DFT (PBEsol) gives TiHfWO₆ (space group P1, No. 1) an average volume per atom of 21 Å3/atom. r2SCAN-L predicts that SnNa₂K₂O₄ (space group C2/m, No. 12) has an average volume per atom of 16 Å3/atom. MS-PBEl gives Cu₃Ti (space group Fm3̄m, No. 225) an average volume per atom of 13 Å3/atom. DFT (r2SCAN) gives HfZrTiN3 (space group P63mc) an average volume per atom of 11 Å3/atom. DFT (PBEsol) predicts that Cu2Pt (space group Cmcm) has an average volume per atom of 13 Å3/atom. PET-OMAD-S (machine-learned potential) predicts that Ga₂PN (space group P3m1, No. 156) has an average volume per atom of 15 Å3/atom. SevenNet-l3i5 (machine-learned potential) gives ordered Sc₀.₅In₀.₅N (space group P4̄m2, No. 115) (uniaxial strain ∥ [001]: +1.5%) an average volume per atom of 15 Å3/atom. DFT (r2SCAN) predicts that SnY₂MgO₆ (space group R3̄, No. 148) has an average volume per atom of 12 Å3/atom. optPBE-vdW predicts that alpha-RbN₃ has an average volume per atom of 19 Å3/atom. Stillinger-Weber (force field) predicts that ordered Hg₀.₁₂₅Zn₀.₈₇₅S₀.₇₅Te₀.₂₅ (space group P3m1, No. 156) has an average volume per atom of 23 Å3/atom. vdW-DF-C09 predicts that MgZn2O3 (space group P3m1) (at 20 GPa) has an average volume per atom of 11 Å3/atom. PET-OMat-S+D3(BJ) (machine-learned potential) gives Ga₂ZnSeS₃ (space group Cm, No. 8) an average volume per atom of 21 Å3/atom. DFT (r2SCAN) predicts that Sr₂ZnSbBi (space group Pmmn, No. 59) has an average volume per atom of 33 Å3/atom. SCAN+rVV10 gives TaK₃Te₄ (space group I4̄3m, No. 217) an average volume per atom of 38 Å3/atom. HSE06+D3 predicts that AlLuCl₆ (space group C2, No. 5) has an average volume per atom of 27 Å3/atom. GFN1-xTB (tight binding) predicts that AlP (space group P4₂/mnm, No. 136) (+1.5% isotropic strain within the (100) plane) has an average volume per atom of 23 Å3/atom.